Computed values

## intermetallic YNiCuSn2 [I-4m2], 119Sn Mössbauer spectrum
DFT-r2SCAN results
chemical isomer shift of tin relative to SnO2 or CaSnO3: 1.68 mm/s
quadrupole splitting ΔEQ of Sn: -0.91 mm/s
EFG Vzz (Sn): 10.7 ×10²¹ V/m²
ηQ(Sn): 0.42

## Mg6AuBi2 [P-62m]
DFT-r2SCAN results
electronic DOS at the Fermi energy: 0.18 per eV per atom

## intermetallic VFeRh2 [P4/mmm]
DFT-r2SCAN results
V 3d PDOS at EF (states/eV/V atom): 0.99
Fe 3d PDOS at EF (states/eV/Fe atom): 0.62
Rh 4d PDOS at EF (states/eV/Rh atom): 0.46

## CsMnICl2 [R-3m]
r2SCAN+U+rVV10 results
average volume per atom: 33.4 Å³/atom

## CaY2CBi [P4/mmm]
DFT-r2SCAN results
electronic DOS at the Fermi energy: 0.42 per eV per atom

## intermetallic Ta5CrFe4 [P4/mmm]
DFT-r2SCAN results
ΔHf: -0.03 eV atom⁻¹

## C16H11BrO2 [P-1]
r2SCAN+rVV10 results
bromine 4p occupation number per atom: 5.0
barycentre of the filled part of the Br 4p band referenced to the valence band edge Ev: -2.73 eV

## thallium thorium telluride (Tl9ThTe6) [I4/m]
r2SCAN+rVV10 results
plasma frequency: 1.86 eV
RMS Fermi velocity: 3.17 ×10⁵ m/s
ρλ: 48.4 ×10⁻¹⁶ Ω m²
min. plasma freq.: 1.66 eV
highest plasma frequency ωp in any direction: 2.20 eV
product of bulk resistivity and mean free path (ρ0λ) along the optimal axis: 35.7 ×10⁻¹⁶ Ω m²

## C21H15NS2 [P-1]
r2SCAN+rVV10 results
computed band gap: 2.11 eV

## rubidium copper gallium fluoride (RbCuGaF6) [C2]
DFT-HSE06 results
computed band gap: 4.72 eV

## intermetallic YScRu4 [F-43m]
DFT-r2SCAN results
Re(ε) at 633 nm: -28
Im(ε) at 633 nm: 53

## CsRb2CaBr5 [Immm]
r2SCAN+rVV10 results
average volume per atom: 39.5 Å³/atom

## ordered Cs0.25K0.75Br [Cmmm]
r2SCAN+rVV10 results
electron effective mass for density of states calculations: 0.39 mₑ
Nc at 300 K: 6e+18 per cm³
energy separation to the next conduction band: 0.86 eV
hole effective mass mh*: 3.2 mₑ
density of states effective mass of holes: 4.4 mₑ
effective density of states at the valence band edge at 300 K: 2.3e+20 per cm³

## In5Se5Br [Pmn2_1]
r2SCAN+rVV10 results
electron effective mass m*: 0.47 mₑ

## YB2C2 [I4/mcm]
DFT-r2SCAN results
reflectivity at 450 nm: 27 %
reflectivity at 550 nm: 21 %
reflectivity at 633 nm: 24 %
reflectivity at 650 nm: 24 %

## copper platinum gallium oxide (CuPtGaO4) [Imma]
DFT-r2SCAN results
minimum gallium–oxygen bond distance d_min: 1.99 Å
minimum copper–oxygen bond distance d_min: 2.04 Å
minimum platinum–oxygen bond distance d_min: 2.05 Å

## potassium cerium thulium sulfide (K3CeTm3S8) [R-3m]
DFT-HSE06 results
remark: 4f levels left out
computed band gap: 2.52 eV

## Mg3AlSb3 [Pnma]
DFT-r2SCAN results
electron effective mass m*: 0.42 mₑ

## intermetallic Ta5Mo4Au [P4/mmm]
DFT-r2SCAN results
interband part of Im ε(ω) at a photon energy of 0.5 eV: 93
interband part of Im ε(ω) at a photon energy of 0.75 eV: 62
interband part of Im ε(ω) at a photon energy of 1 eV: 45
interband part of Im ε(ω) at a photon energy of 1.25 eV: 41
interband part of Im ε(ω) at a photon energy of 1.5 eV: 31
interband part of Im ε(ω) at a photon energy of 2 eV: 23

## rubidium molybdenum telluride (RbMo3Te3) [P6_3/m]
r2SCAN+rVV10 results
EFG Vzz (Rb): 1.92 ×10²¹ V/m²
ηQ(Rb): 0.00
Rb quadrupolar coupling magnitude: 6.21 MHz
highest NQR transition frequency for Rb: 3.10 MHz
EFG Vzz (Mo): -6.89 ×10²¹ V/m²
ηQ(Mo): 0.44

## potassium plutonium fluoride (KPu2F6) [I4/mmm]
r2SCAN+U results
magnetic moment per atom: 1.22 μ_B/atom

## AgCuSe [Cm]
r2SCAN with spin–orbit coupling results
SOC-induced valence-band spin splitting: 4 meV
CB spin splitting: 8 meV
spin-splitting parameter α of the conduction band: 0.36 eV Å

## plutonium zirconium arsenide (PuZrAs2) [R-3m]
DFT-r2SCAN results
Re(ε) at 633 nm: 3.1
Im(ε) at 633 nm: 13

## CsMoP2O7 [P2_1/c]
r2SCAN+U results
b-axis electron effective mass: 3.0 mₑ
me* at 3° from the (100) plane normal: 8.7 mₑ
me* at 3° from c: 13 mₑ